Computed values

With LAK, we obtain for ZrIn3 (I4/mmm) (r2SCAN structure) a mean Fermi velocity of 7.86 ×10⁵ m/s.
With PBEsol (partly with r²SCAN force constants) + T-matrix and Boltzmann transport, we obtain for a Ti-on-Ga substitution in GaInZnO4 (R3m) (ordered model, charge +1, no free-carrier scattering, 1e20 defects/cm³) (remark: the same calculation in r2SCAN missed its lab check on dopants that give free carriers; the defect's scattering is probably a little low; the real, disordered material conducts heat much less well) a mean phonon-defect scattering rate (0.5 THz) of 0.0052 ns⁻¹, a mean phonon-defect scattering rate (1 THz) of 0.071 ns⁻¹, a mean phonon-defect scattering rate (1.5 THz) of 0.32 ns⁻¹, a mean phonon-defect scattering rate (2 THz) of 1.1 ns⁻¹, a mean phonon-defect scattering rate (3 THz) of 20 ns⁻¹ and a mean phonon-defect scattering rate (4 THz) of 16 ns⁻¹.
With scalar-relativistic r²SCAN, we obtain for the vanadium–hafnium neutral-atom pair in isolation (lowest electronic state found, head-on collision, by centre-of-mass energy) (remark: not checked against measurements) a distance of closest approach (at 300 eV) of 0.832 Å, a distance of closest approach (at 1000 eV) of 0.619 Å and a distance of closest approach (at 3000 eV) of 0.4452 Å.
Calculations on Ag at an interstitial site in 2H-AlN with r²SCAN with HSE06 band edges (remark: a lower state may be missing; less sure for a partly filled d or f shell; an unsure finite-size correction; the host's gap may be too narrow) yield a transition level above valence band (+2/+1) of 0.62 eV and a transition level below conduction band (+2/+1) of 4.97 eV.
With DFT (PBEsol), we obtain for the (31-42) twin boundary in WC-type WC (remark: not checked against measurements) a grain boundary energy of 3.833 J/m².
With HSE06-D3(BJ)//r²SCAN+rVV10, we obtain for benzoic acid adsorbed on methyl-functionalized amorphous SiO2 (model of SiOCH) with 2.8 Si-CH3/nm² and 1.4 OH/nm² (1.45 nm² cell) (remark: not checked against measurements; one patch of a glass that a learned potential made; the slab may have a lower form) a molecular adsorption energy (negative if bound) of -0.93 eV.
Calculations on an In atom (bonded to 6 O; 3.86 Å from the defect) at an O vacancy holding one H (charge +1; as H on metal; the missing O was bonded to 3 In and 1 Zn; nearest metals Zn at 1.8 Å, In at 2.1 Å, In at 2.5 Å, In at 2.6 Å and Zn at 3.6 Å) in amorphous InGaZnO_x (In/Ga/Zn molar ratio 3/1/2) with LAK on r²SCAN geometries (remark: such values missed their lab check, which had only other elements; a learned potential made the glass) yield a quadrupole coupling C_Q of ¹¹⁵In of -271 MHz.
Calculations on gaseous AlS⁺ (triplet, cation of: aluminium monosulfide) with B2GP-PLYP-D3(BJ)//ωB97X-D3(BJ) (remark: the singlet is spin-contaminated, so the true gap is probably about twice this) yield an electronic energy of the singlet relative to the triplet of 0.13 eV.
Calculations on the reaction SiH2Cl2(g) + H* → SiH2Cl* + HCl(g) (exchange with a surface group; the two bonds swap partners) at a surface Si atom at a step's edge on H-covered 4H-SiC(000-1) with bilayer steps (2.62 nm² cell) with r²SCAN+rVV10 yield a length of the new Si-Si bond in the product of 2.39 Å.
Calculations on Si–N bond cleavage by aqueous NH2O⁻ in the silicon nitride cluster model Si(NHSiH3)3-NH2 (3 further explicit waters, etchant at 1 mol/L, associative path) with PBE0-D3(BJ)/SMD//B3LYP-D4 (remark: this method missed its lab check; a lower path may exist; ωB97M-V's Si-N barriers are far below those from measured etch rates) yield a Gibbs energy barrier at 25 °C (largest rise from the reactants or any minimum reached first) of 73.8 kJ/mol and a log10 of the Eyring rate per bond in s⁻¹ (25 °C, 1 mol/L of etchant) of -0.1.
Calculations on dissociation of adsorbed SiHI3 into SiHI2* and I* on Si-terminated NiSi2(111) with optB88-vdW//rev-vdW-DF2 (remark: not checked against measurements) yield a reaction energy (each species adsorbed separately) of -1.14 eV.
With hybrid DFT (HSE06), we obtain for a near-interface H interstitial at Al2O3 on GaN(0001) (4.6 Å into the amorphous Al2O3 from interface 2, the N face, (000-1), of GaN against Al2O3, bonded to 1 O at charge +1, bonded to 1 Al at charge -1) (remark: one site in one model; a metastable level; this method missed its lab check) a transition level above valence band of GaN (0/-1) of 1.13 eV, a transition level below conduction band of GaN (0/-1) of 2.08 eV, a transition level above valence band of amorphous Al2O3 (0/-1) of 2.09 eV and a transition level below conduction band of amorphous Al2O3 (0/-1) of 3.35 eV.
With hybrid DFT (HSE06), we obtain for a P-on-Zn substitution in zinc-blende ZnSe (F-43m) a lowest stable charge of -1 e.
With transition-state theory with Eckart tunneling on PW6B95-D3(BJ)//ωB97X-D3(BJ), we obtain for the protolytic elimination of HCl from MoOCl4 + H2O2 to form MoO(OOH)Cl3 in the gas phase (remark: the same calculation in ωB97M-V missed its lab check on rates) a log10 of the rate constant in cm³ molecule⁻¹ s⁻¹ (100 °C, high-pressure limit) of -18.3, a log10 of the rate constant in cm³ molecule⁻¹ s⁻¹ (200 °C, high-pressure limit) of -17.5, a log10 of the rate constant in cm³ molecule⁻¹ s⁻¹ (300 °C, high-pressure limit) of -16.9 and a log10 of the rate constant in cm³ molecule⁻¹ s⁻¹ (400 °C, high-pressure limit) of -16.4.
Calculations on a surface Al atom (bonded to 6 Ru and 3 Al, and to Cl of the adsorbate; level with the adsorbate-free surface's top heavy atom) beside reacted SiMe3Cl (split into C2H6Si (on Ru), CH3 (on Ru) and Cl (on Al and Ru)) on bare RuAl(110) (coverage 1.00 per nm²) with r²SCAN ΔSCF on r²SCAN+rVV10 geometries (remark: its lab check passed, but had no case like this; other products may be lower) yield a core-level Al 2p3/2 binding-energy shift (relative to the substrate's own line) of 0.62 eV, an initial-state part of the Al 2p3/2 shift (relative to the substrate's own line) of 0.77 eV and a final-state (screening) part of the Al 2p3/2 shift (relative to the substrate's own line) of -0.15 eV.
Calculations on the aqueous cleavage of the Si-O bond of Si(OSi(OH)3)F2-OSi(OH)3 (a cluster model of SiO2) by H3PO4 (3 further explicit waters, etchant at 1 mol/L, an alternative to the lowest path found, associative path) with LC-ωPBE-D3(BJ)/SMD//B3LYP-D4 (remark: this method missed its lab check) yield a Gibbs energy barrier at 25 °C (largest rise from the reactants or any minimum reached first) of 49.9 kJ/mol.
Calculations on a Si dangling bond (backed by two Si and one O) near the interface of SiO2 on Si(001) (1.2 Å into the Si from interface 1, total charge 0, reaction: Si• + H2O → Si-OH + H) with LC-ωPBE (remark: one path at one site in one model; the released atom ends up bonded, not free; an end point may not be fully relaxed; not checked against measurements) yield an energy of the final state relative to the neutral dangling bond alone and H2O in the gas of -0.83 eV.
With scalar-relativistic r²SCAN, we obtain for the titanium–nickel neutral-atom pair in isolation (lowest electronic state found, spin-unrestricted) an expectation value of S² (1.1 Å apart) of 2.03, an expectation value of S² (1.2 Å apart) of 2.02, an expectation value of S² (1.3 Å apart) of 2.01, an expectation value of S² (1.4 Å apart) of 2.01, an expectation value of S² (1.5 Å apart) of 2.01 and an expectation value of S² (1.6 Å apart) of 2.02.
Calculations on the reaction SiCl3* + H* → SiCl2* + HCl(g) (elimination from an adsorbed fragment; the group's Cl leaves with the other site's H, and its Si atom bonds to that site) at the two atoms of one dimer (Ge-SiCl3 and Ge-H) on otherwise H-covered Si(001)-2×1 (2.36 nm² cell) with ωB97M-V//r²SCAN+rVV10 (remark: not checked against measurements) yield an activation barrier of 3.16 eV and a reverse barrier (from the adsorbed products) of 1.05 eV.
Calculations on H at an interstitial site paired with a Mg-on-Al substitution in alpha-Al2O3 (charge +1, spin 1/2, about C1 symmetry, nucleus: O with 3 Al at 1.88 to 1.99 Å, with the most spin) with r²SCAN on HSE06 geometries (remark: this charge is never the stable one) yield a quadrupole coupling eQVzz/h of ¹⁷O of -10.8 MHz and a net spin on the atom (in its Voronoi cell) of 0.694 electrons.
Calculations on Ga substituting for Co at the basal ⟨a⟩ edge dislocation in Co (P6_3/mmc) (Burgers vector 1/3⟨11-20⟩, line along ⟨1-100⟩, glide plane (0001), one defect per 8.7 Å of line) with RPBE yield a distance from Ga to its nearest atom (in the bulk) of 2.55 Å, a Löwdin charge of Ga (in the bulk) of -1.16 e and a Hirshfeld moment of Ga (in the bulk) of 0.11 μB.
With r²SCAN+rVV10, we obtain for the etch step SOCl2(g) → Cl (on 1 Si) + SOCl (on 1 Si) (SOCl2 breaking its S-Cl bond) on clean Si(100)-p(2×2) with asymmetric dimers (1.18 nm² cell) (remark: not checked against measurements) an adsorption energy before reaction (negative if bound) of -1.35 eV, a reaction energy (from the separated reactants to the product) of -2.99 eV and a reaction energy (from the separated reactants to the product, at the best site found) of -3.33 eV.
Calculations on Sc-doped tetragonal (P42/nmc) HfO2 with Sc on 6.25% of cation sites and compensating vacancies on 1.56% of O sites (stress-free, one quasi-random Hf30Sc2O63 cell) with DFT (LDA) (remark: not checked against measurements) yield a mean optical permittivity of 5.20.
Calculations on splitting of Mo(CO)2(NO)* into co-products Mo(CO)2* and NO* on the (321) face of molybdenum with harmonic transition-state theory on rev-vdW-DF2 (remark: this method missed its lab check on barriers; the saddle has no imaginary mode on a rigid slab) yield a log10 of the forward rate constant in s⁻¹ (200 °C) of 5.1, a log10 of the forward rate constant in s⁻¹ (300 °C) of 6.5, a log10 of the forward rate constant in s⁻¹ (400 °C) of 7.4 and a log10 of the backward rate constant in s⁻¹ (300 °C, per site at unit coverages) of 6.8.